Computed values

Within r²SCAN+rVV10, the band of the antisymmetric C-H stretch of CH3 bonded to N (the higher in wavenumber of 2 such; 9 modes per cell) at the reacting site after the step Zn-O-H* + Hf(NMe2)4 → Zn-O-Hf(NMe2)3* + HNMe2 (earlier: ZnMe2 binds at O-H and loses Me as CH4, then H2O replaces the grafted group's Me with OH, releasing CH4) on α-cristobalite SiO2(101) slab bearing 4.9 single silanols (≡Si-OH) per square nanometer of surface (A_cell = 1.6 nm²) (remark: such values missed their lab check in r2SCAN+rVV10; the product may have lower forms) is found to have a harmonic wavenumber of the band's lowest mode of 2995 cm-1 and a harmonic wavenumber of the band's highest mode of 3087 cm-1.